Computed values

Al2MoZr3N2 (space group P3m1); LDA (remark: doubtful: it includes the strain energy of another functional's geometry); formation energy per atom -1.1 eV per atom
InCoRhSc (space group F-43m); SevenNet-0 (machine-learned potential); polycrystalline shear modulus in the Voigt-Reuss-Hill approximation 24.11 GPa; Young's modulus (Voigt–Reuss–Hill average) 68.10 GPa; elastic stiffness c11 140.3 GPa; elastic stiffness c12 123.7 GPa; elastic stiffness c44 47.34 GPa; ν_VRH 0.412
hexagonal close-packed nickel, substitutional Mn dopant, 1 in 36; r2SCAN+rVV10; N(E) within ~0.4 eV of EF 1.340 states/eV per atom; DOS spin polarization near EF -76.82 %; net spin magnetization integrated over the cell 27.41 μB; largest single-site spin moment (m_max) 3.538 μB
AlTiLaGe2 (space group I-4m2), neutral Ti-site vacancy, 25-atom cell; HSEsol; N(E) within ~0.4 eV of EF 0.469 states/eV per atom
Pd2Ca5Ge (space group Fmmm); r2SCAN; N(E) within ~0.4 eV of EF 0.499 states/eV per atom
Co4LaCa (space group F-43m), Sr on the Ca site, 1 in 4; r2SCAN; N(E) within ~0.4 eV of EF 0.971 states/eV per atom; DOS spin polarization near EF -62.93 %; net spin magnetization integrated over the cell 18.04 μB; largest single-site spin moment (m_max) 1.536 μB
Sn2GeSi2 (space group Imm2), In on the Si site (site 4 of 4), 12.5% In; LDA; N(E) within ~0.4 eV of EF 0.149 states/eV per atom
ZrY2Mg6 (space group P6/mmm), neutral Zr-on-Y antisite, 27-atom cell; HISS; N(E) within ~0.4 eV of EF 0.658 states/eV per atom
NiIrMo2Ge2 (space group P-4m2), (001) surface, 18.9 Å film; HSE06; computed bandgap energy 0.0 eV
Pd4Pt5Rh (space group P4/mmm), (110) surface, 3.9 Å film; PBEsol; surface energy σ 2.2 J/m^2
Zn2AuMg5 (space group Fmmm); MS-PBEl; N(E) within ~0.4 eV of EF 0.309 states/eV per atom
Ta2W2S3Se5 (space group P3m1), neutral W vacancy (site 2 of 2), 48-atom cell, from the pure elements; r2SCAN-L (remark: doubtful: it includes the strain energy of another functional's geometry); formation energy E_f 4.8 eV
post-perovskite calcium stannate, (110) surface, 6.0 Å film; HSE06; surface energy σ 1.3 J/m^2
CdOsF6 (space group R-3), neutral Cd vacancy, 32-atom cell, from the pure elements; r2SCAN+rVV10 (remark: doubtful: it includes the strain energy of another functional's geometry); formation energy E_f 1.8 eV
Zn3MgO4, (100)-oriented slab, about 11 Å thick, with Cu for the outermost Zn; r2SCAN; N(E) within ~0.2 eV of EF 0.189 states/eV per atom; DOS spin polarization near EF -56.03 %; largest single-site spin moment (m_max) 0.677 μB
W4VTa (space group P4/mmm), (110) surface, 8.9 Å film; r2SCAN; vacuum work function 4.8 eV
Au2Pd2Ca7 (space group Imm2), (010) surface, 7.6 Å film; HSE06; N(E) within ~0.2 eV of EF 0.609 states/eV per atom
TlRbCsSb (space group Imm2), (100) surface, 6.9 Å film; r2SCAN; surface energy σ 0.3 J/m^2
CaCu3Sn4O12 (space group Im-3), neutral Sn vacancy, 40-atom cell; r2SCAN; mean radial displacement of the defect's first coordination shell (positive outward) 0.130 angstrom; maximum host-atom displacement 0.958 angstrom
Ga8RuZr2 (space group P4/mmm), Cd on the Ga site (site 2 of 3), 1 in 32; r2SCAN; N(E) within ~0.4 eV of EF 0.342 states/eV per atom
CdBeSi2P4 (space group I-4); r2SCAN; formation energy per atom -0.3 eV per atom
TiWHf2O8 (space group C2); r2SCAN+D3(BJ); N(E) within ~0.4 eV of EF 0.290 states/eV per atom; DOS spin polarization near EF 83.74 %; largest single-site spin moment (m_max) 0.882 μB
Fe6Co2N (space group I4/mmm); MACE-MPA-0 (machine-learned potential); softest optical mode frequency at q = 0 (negative if unstable) 100.9 cm⁻¹
barium hexafluoronickelate(IV) (space group R-3m); HISS+SOC; computed bandgap energy 5.1 eV
GaNi2Ge2 (space group Pmmn), (100) surface, 4.0 Å film; PBEsol; N(E) within ~0.2 eV of EF 0.577 states/eV per atom
MoTiC (space group R3m), (11-20) surface, 4.5 Å film; HISS (remark: doubtful: it includes the strain energy of another functional's geometry); surface energy σ 3.4 J/m^2
Mg2CaAsSb (space group P3m1), (11-20) surface, 11.2 Å film; r2SCAN+rVV10 (remark: doubtful: it includes the strain energy of another functional's geometry); surface energy σ 0.9 J/m^2
BaMnP2Se8 (space group P-3), (10-10) surface, 10.5 Å film; r2SCAN; mean nearest-neighbor separation 2.330 angstrom; film thickness measured between the outermost atomic centers 10.02 angstrom; minimum atomic pair distance r_min 2.134 angstrom
CuAg2SbSe4 (space group I-42m); HISS (remark: doubtful); computed bandgap energy 0.4 eV
B2 MnNi, Hf on the Ni site, 1 in 16; MACE-MPA-0 (machine-learned potential); substitution energy E_sub 0.5 eV
Ba2AuCu3As4 (space group C222), Zn substituting for As (site 1 of 3), 1 in 12; MACE-MPA-0 (machine-learned potential); substitution energy E_sub 0.4 eV
Pd4MgSr2Sb3 (space group P-4m2), neutral Pd-site vacancy (site 1 of 3), 30-atom cell; r2SCAN; N(E) within ~0.4 eV of EF 0.419 states/eV per atom